orthorhombic SrBiO2Cl(100) surface (Cmcm), d_slab = 8.5 Å by PBEsol => γ_surf 0.97 J/m^2
monoclinic HfZrO4(010) surface (Pc), d_slab = 5.0 Å by PBEsol => γ_surf 1.70 J/m^2
cubic CaB6(110) surface (Pm-3m), d_slab = 11.7 Å by PBEsol (remark: doubtful: it includes the strain energy of another functional's geometry) => γ_surf 3.11 J/m^2
D022 ZrAl3(100) surface, d_slab = 4.0 Å by LDA => γ_surf 1.95 J/m^2
trigonal LaYO3(11-20) surface (P3m1), d_slab = 7.6 Å by PBEsol (remark: doubtful: it includes the strain energy of another functional's geometry) => γ_surf 1.11 J/m^2
trigonal CoPdNi(11-20) surface (P3m1), d_slab = 7.8 Å by vdW-DF2 (remark: doubtful: it includes the strain energy of another functional's geometry) => γ_surf 1.35 J/m^2
hexagonal ScCuSi(10-10) surface (P-62m), d_slab = 5.5 Å by PET-OMAD-S (machine-learned potential) => γ_surf 2.00 J/m^2
fct CoPt(110) surface, d_slab = 3.8 Å by PBEsol => γ_surf 2.51 J/m^2
zircon-type BTaO4(110) surface, d_slab = 8.8 Å by PBEsol => γ_surf 1.71 J/m^2
tetragonal GeSi2C2Sn(100) surface (I-4m2), d_slab = 3.5 Å by r2SCAN => γ_surf 0.91 J/m^2
trigonal Ge3C(11-20) surface (P3m1), d_slab = 5.4 Å by PBEsol => γ_surf 0.70 J/m^2
rhombohedral InGa4P5(11-20) surface (R3m), d_slab = 7.8 Å by PBEsol => γ_surf 0.77 J/m^2
Pt3Al (I4/mcm), (101) surface, 4.5 Å film by PET-OMAD-S (machine-learned potential) => γ_surf 1.71 J/m^2
tetragonal InBi(001) surface (P4/nmm), d_slab = 5.0 Å by MACE-MPA-0 (machine-learned potential) => γ_surf 0.13 J/m^2
NaCu4Sb2 (R-3m), (11-20) surface, 8.6 Å film by PET-MAD-S 1.6 (machine-learned potential) => γ_surf 0.70 J/m^2
monoclinic InSc2BN4(010) surface (Cm), d_slab = 8.6 Å by PET-OMat-S (machine-learned potential) (remark: doubtful: the cells may differ in a second way, such as a distortion that only some of them made, so their differences needn't come from the stated change) => γ_surf 0.77 J/m^2